DFT results

| Formula | Space group | Case | Functional | Remark | Result |
|---|---|---|---|---|---|
| zircon-type ZrSiO4 | - | vacancy on the O sublattice, charge -1, spin 1/2, about Cs symmetry, nucleus: Si with 3 O at 1.68 to 1.69 Å, 3.25 Å from the atom with the most spin | HSE | the isotropic part lacks core polarization | isotropic hyperfine interaction with the ²⁹Si nucleus 50.4 MHz; ²⁹Si anisotropic hyperfine parameter b (with A∥ = a + 2b) -2.28 MHz |
| β-Si3N4(0001) with 6.0 NH2 and 6.0 NH per nm² | - | reaction N-SiH2I* + NH2 → N-SiH2(NH2)* + I (ligand's substitution by a radical; following N-H* + SiH2I2 → N-SiH2I* + HI; the grafted Si is bonded to one NH of the surface), 1.50 nm² cell | r2SCAN+rVV10 | - | vibrational zero-point contribution to the adsorption energy ΔE_ads in the pre-reaction complex 0.02 eV; zero-point energy correction to the reaction energy (separated reactants to separated products) 0.18 eV |
| short-circuited metal-ferroelectric-metal capacitor with (001)-oriented Pca21 ZrO2 and RuAl(110) electrodes | - | 8 cation planes thick, CsCl-type RuAl strained to fit the film, abrupt single-domain model, polarization counted from cubic fluorite, at the interface that the polarization points toward | r2SCAN+rVV10 | not checked against measurements | distance between the film's outermost cation plane and the first electrode plane 2.43 Å; corrugation of the electrode plane nearest the film 0.46 Å; net Bader charge on the half of the electrode adjacent to the interface -0.06 e/nm²; mean Bader charge q_Bader of the film's outermost O -1.34 e; maximum protrusion of film oxygen beyond the film's outermost cations 0.75 Å |
| gas-phase silylation ScCp2Cl + SiH4 → Sc(SiH3)Cp2 + HCl | - | - | PBE0-D3(BJ)//ωB97X-D3(BJ) | not checked against measurements; the saddle lies below the separated products | ΔH‡ (298 K, singlet path, vs. separated reactants) 139.3 kJ mol⁻¹ |
| Al(acac)Cl2 adsorbed on Al-terminated θ-CuAl2(001) | - | acac: acetylacetonate | optB88-vdW//rev-vdW-DF2 | the same calculation in rev-vdW-DF2 missed its lab check; an adsorbate has partly split | adsorption energy E_ads (negative = bound) -2.23 eV; energy of formation from Al(s), CH4(g), H2O(g), HCl(g) and H2(g) -1.56 eV |
| InN | - | H-for-N substitution, defects of charge +2 at 1 × 10²⁰ cm⁻³, no scattering by free electrons or holes | HSE06 (partly with r2SCAN force constants) + T-matrix and Boltzmann transport | the same calculation in r2SCAN missed its lab check on dopants that give free carriers; the defect's scattering is probably a little low; rough, as an atom is too loosely held to be harmonic | average phonon-defect scattering rate at 0.5 THz 0.054 ns⁻¹; average phonon-defect scattering rate at 1 THz 2.5 ns⁻¹; average phonon-defect scattering rate at 1.5 THz 270 ns⁻¹; average phonon-defect scattering rate at 2 THz 49 ns⁻¹; average phonon-defect scattering rate at 3 THz 61 ns⁻¹; average phonon-defect scattering rate at 4 THz 61 ns⁻¹ |
| the reaction CHCCH* → CHCC* + H* on N-terminated ε-TaN(10-11) | - | - | RPBE//rev-vdW-DF2 | - | barrier height from the adsorbed reactant to the transition state 0.87 eV |
| tetragonal (P42/nmc) Hf0.5Zr0.5O2:Sc with Sc at a cation-site fraction of 12.5% and compensating V_O at an O-site fraction of 3.12% | - | in-plane cell vectors of the polar phase's (111) plane scaled by -2% biaxial strain, own orientation of lowest energy, one special quasi-random Hf14Zr14Sc4O62 cell | r2SCAN+rVV10 | - | calculated density 7.862 g/cc; effective polar phonon frequency 236 cm-1 |
| substitutional Ag at the Al site 4.3 Å below the Al/Rh-terminated RhAl(110) surface | - | - | RPBE on rescaled rev-vdW-DF2 geometries | the same calculation in rev-vdW-DF2 missed its lab check on pure metals | E_sub (Ag replacing Al, solid Ag and Al as references) 2.75 eV |
| additional rhenium atom in the amorphous W2N matrix | - | starting positions at the largest voids, after relaxation, mean over sites | r²SCAN | not checked against measurements; a learned potential made the glass; the glass settled further at some sites | solution energy referenced to bulk Re 0.94 eV |
| O vacancy plus added NH near the interface between amorphous HfO2 and the amorphous In2O3 beneath it | - | d_int = 2.4 Å (in a-In2O3, from interface #1) | HISS | one site in one model; the passivant doesn't stay bonded at the defect; includes a wider rearrangement of the stack; its depth differs with its charge; the same calculation in HSE06 missed its lab check | thermodynamic transition level ε(+4/+3) relative to the valence band maximum of amorphous In2O3 1.82 eV |
| amorphous In-Ga-O with In:Ga = 2:1 | - | In atom (neighbours O at 2.08, 2.11, 2.14, 2.29 and 2.31 Å; nearest metal In at 3.06 Å; 2.13 Å from the defect) at an O vacancy (charge +1; the missing O was bonded to 4 In; nearest metals In at 1.9 Å, In at 2.1 Å, In at 2.3 Å, In at 2.5 Å and Ga at 3.4 Å) | LAK on r2SCAN geometries | not checked against measurements; a learned potential made the glass; it may ionize in a larger cell; the isotropic part lacks core polarization; this form is never the stable one in HSE06 | isotropic part of the ¹¹⁵In hyperfine tensor 930 MHz; principal value of A(¹¹⁵In) with the smallest magnitude 892 MHz; intermediate-magnitude principal value of the ¹¹⁵In hyperfine tensor 894 MHz; ¹¹⁵In hyperfine interaction along the principal axis of strongest coupling 1005 MHz |
| clean ruthenium (0001) surface | - | reaction [C2H3O2]* + Hf(NEtMe)4 → NEtMe* + [C2H3O2]Hf(NEtMe)3* (Hf(NEtMe)4 = tetrakis(ethylmethylamido)hafnium) at a full inhibitor layer of acetic acid (bound by AcOH → C2H3O2* + ½ H2; 7.6 per nm²), less one molecule per cell,, 1.57 nm² supercell, gas pressure 10 Pa | transition-state theory on rev-vdW-DF2//r2SCAN+rVV10 | not checked against measurements; from a constrained structure, not a true saddle; the final products' energy is unknown; with estimated vibrations | log10 of the net turnover frequency in s⁻¹ at 150 °C, neglecting competing reactions -37.6; log10 of the net turnover frequency in s⁻¹ at 250 °C, neglecting competing reactions -31.8; log10 of the net turnover frequency in s⁻¹ at 350 °C, neglecting competing reactions -27.8 |
| amorphous oxide with a metal composition of In:Ga:Zn = 1:3:2 | - | O atom (bonded to 2 Ga and 2 Zn; 3.60 Å from the defect) at an O vacancy (charge 0; the missing O was bonded to 1 In and 3 Ga; nearest metals Ga at 1.4 Å, Ga at 1.5 Å, Ga at 2.4 Å, In at 2.4 Å and Ga at 3.2 Å) | r²SCAN | not checked against measurements; a learned potential made the glass; with the core hole its sign may differ | initial-state O 1s binding energy relative to the average for oxygen in the defect-free film 0.71 eV; O 1s binding energy shift in the initial-state approximation, relative to the same atom without the defect -0.07 eV |
| stack of HfO2 on GaAs(110) | - | interface 2, the lower (110) face of GaAs against HfO2 | HISS | one small model of the interface; the same calculation in HSE06 missed its lab check | valence band discontinuity, Ev(GaAs) − Ev(amorphous HfO2) 3.52 eV; conduction band step going from GaAs up to amorphous HfO2 1.22 eV |
| CoSi2 | Fm-3m | off-center H_Co | LAK + defect scattering theory | not checked against measurements | specific residual resistivity (dilute limit) 13.1 μΩ cm per at.% |
| gas-phase dissociative electron attachment e⁻ + GeMe2I → GeMeI⁻ + CH3 | - | - | CCSD(T)//ωB97X-D3(BJ) | not checked against measurements | thermochemical threshold at 0 K 0.44 eV |
| aqueous cleavage of the Si-N bond of Si(OPO(OH)2)(OH)2-NHSiH3 (a cluster model of nitride in phosphoric acid) by water (helped by H3PO4) | - | explicit solvation by 3 further H2O, 1 mol dm⁻³ etchant, by an associative mechanism | r2SCAN-D4/SMD//B3LYP-D4 | this method missed its lab check; the change with temperature is unreliable; ωB97M-V's Si-N barriers are far below those from measured etch rates | base-10 logarithm of the per-bond Eyring rate in s⁻¹ at 80 °C and an etchant concentration of 1 mol L⁻¹ 9.5; base-10 logarithm of the per-bond Eyring rate in s⁻¹ at 160 °C and an etchant concentration of 1 mol L⁻¹ 8.4 |
| gaseous HfF2(OH)⁻ | - | singlet, anion of: difluoro(hydroxo)hafnium | ωB97X-D3(BJ) | - | r(Hf-F) (center to ligand) 1.954 Å; interatomic distance d(Hf-O) 1.985 Å; θ_F-Hf-F 119 °; bond angle ∠(F–Hf–O) 120 ° |
| Sb single atom + V_S(top) + V_S(bottom), nearest pair, in free-standing 1T-TiS2 monolayer | - | - | RPBE on r2SCAN+rVV10 geometries | the same calculation in r2SCAN+rVV10 missed its lab check; includes a lasting relaxation of the sheet; the empty opening is metastable | adsorption energy at the most stable site, relative to the isolated atom (positive = bound) 1.58 eV; saddle-point energy for permeation relative to the free atom -0.47 eV; relative energy of the deepest site (zero: adatom on pristine sheet) -0.39 eV; energy at the top of the pass-through path measured from the adatom state on the pristine monolayer 0.72 eV |
| gas-phase reaction In(dmap) → In + dmap | - | dmap: 1-dimethylamino-2-propoxo | a collision-limit estimate on r2SCAN-D4//PBE0-D3(BJ) | not checked against measurements; spin-orbit coupling is treated only roughly | log10 of an upper bound on the high-pressure rate constant in s⁻¹ at 200 °C -20.9; log10 of an upper bound on the high-pressure rate constant in s⁻¹ at 300 °C -14.3; log10 of an upper bound on the high-pressure rate constant in s⁻¹ at 400 °C -9.6 |
| W | Im-3m | substitutional S on the W site at the maximum of the generalized stacking fault energy (GSFE) curve for 1/2[1-11] slip on the (110) plane | RPBE on r2SCAN geometries | not checked against measurements; a lower structure may be missing | ΔE_seg (site adjacent to the fault plane, nearest position, negative = segregation favored) -1.136 eV |
| Ga-doped antipolar orthorhombic Pbca Hf0.5Zr0.5O2 with 6.25% Ga on the cation sites and 1.56% charge-compensating O vacancies on the O sites | - | in-plane cell vectors of the polar phase's (111) plane scaled by +3% biaxial strain, own orientation of lowest energy, one special quasi-random Hf15Zr15Ga2O63 cell | GGA-PBEsol | not checked against measurements | shortest cell edge in the pseudocubic setting 5.072 Å; intermediate pseudocubic lattice constant 5.116 Å; maximum pseudocubic lattice parameter 5.270 Å |
| the reaction CH3NHC* → CH3NC* + H* on Co(0001) | - | - | r2SCAN+rVV10//rev-vdW-DF2 | not checked against measurements | energy of reaction with all species adsorbed separately -0.02 eV |